Calculations on LaYCo (Immm, orthorhombic) with r2SCAN meta-GGA yield a crystallographic density Dx of 5.84 g/cm3.

Calculations on amorphous Sb27Se73 with r2SCAN+rVV10 yield a dens. of 4.850 g/cm3, an average number of nearest neighbors per atom of 2.300 and an average distance between bonded atoms of 2.552 Å.